DFT results

Q: What does r²SCAN+rVV10 give for Bi4CaO9 (P-3)?
A: The formation energy is -1.3 eV/atom.